r2SCAN meta-GGA run on D0c Pt₃Al, Sn_{Al}, 1 out of 8 (remark: doubtful: it includes the strain energy of another functional's geometry) finished: substitution energy = 1.58 eV
GLLB-SC run on hexagonal PbCdSSe(10-10) slab (P6₃mc, #186), d_slab = 3.6 Å finished: calculated band gap = 2.81 eV